{"formula": "LiBaFeSe₃", "sg": "C2/m", "xc": "HSE06", "volume per atom [Å^3/atom]": 26}